Ag₂GaAl₆ (C2/m) by DFT-r2SCAN → ΔH_f 0.06 eV atom⁻¹
TaCuAl6 (P4/mmm), neutral Al vacancy (next to 8 Al and 4 Ta), 32-atom cell, from the pure elements by DFT-HSE06 (remark: doubtful: it includes the strain energy of another functional's geometry) → energy of formation 1.01 eV
ScZr₂In₃ (Cmmm), (100) face, 4.4 Å thick film by HSE12+SOC → electron work function 3.75 eV
SrMnSi, slab model of the (100) surface, roughly 10 angstroms thick, using the ordered phase's crystallographic axes by DFT-PBEsol → electron work function 3.13 eV
V8Ga2C3N3 (P-3m1), Ta substituting for V (next to 3 N), 12.5% Ta by PBEsol+DMFT → largest long-lived d-shell local moment in the paramagnetic state 0.537 Bohr magnetons, max. instantaneous d moment 1.866 Bohr magnetons
Hf₃Zr₂VN₆ (P4mm), neutral vacant Hf site (site 3 of 3), calculated in a cell of 48 atoms by DFT-PBEsol (remark: not the ground state) → density of states N(E) averaged over approximately E_F ± 0.4 eV 0.383 states/eV per atom, degree of spin polarisation around E_F 17.71 %, maximum local spin moment 0.731 Bohr magnetons
Ni₄Si (I4/m), (110) face, 15.3 Å thick film by r²SCAN+rVV10 → surface formation energy 3.02 J/m^2
LaRhSb2, (100) film, about 13 Å thick (on the ordered crystal's own axes) by N12 → density of states N(E) averaged over approximately E_F ± 0.2 eV 0.701 states/eV per atom
RhNiCu₄ (P4/mmm), (110) face, 5.4 Å thick film by mBEEF → degree of spin polarisation around E_F -46.26 %, maximum local spin moment 0.847 Bohr magnetons
Al₆P₃As₂Sb (Cm), neutral vacant As site (site 1 of 2), calculated in a cell of 36 atoms by DFT-r2SCAN → calculated largest gap near E_F 0.367 eV, calculated energy separation between the highest filled and lowest empty states 0.000 eV
BaPd₂Al₅ (Immm), (100) face, 10.4 Å thick film by HSEsol → density of states N(E) averaged over approximately E_F ± 0.2 eV 0.461 states/eV per atom
La₆Co₂Pd, slab model of the (112̄0) surface, ~14 Å thick ({10-10} of the parent hexagonal lattice), outermost La replaced by Y by HSEsol → electron work function 2.82 eV
LaAg₂Zn₂ (I4/mmm) by MACE-MPA-0 (machine-learned potential) (remark: without LO-TO splitting) → top zone-centre optical mode 178 cm-1
Nb₁₂CuPb₃ (Fm3̄) by optPBE-vdW (remark: doubtful: it includes the strain energy of another functional's geometry) → alloy formation enthalpy from the Pm3̄n parent compounds Nb₃Cu and Nb₃Pb 24.72 meV per atom
Mg₈Bi (I4/mmm), (100) face, 4.9 Å thick film by DFT-r2SCAN (remark: doubtful) → density of states N(E) averaged over approximately E_F ± 0.2 eV 0.639 states/eV per atom
Ga₃Al₅As₄Sb₄ (P1), Ti-on-Al substitution (site 1 of 5), 1 out of 10 by DFT-r2SCAN (remark: doubtful: the cell isn't fully relaxed) → M_tot per cell 0.833 Bohr magnetons, maximum local spin moment 0.743 Bohr magnetons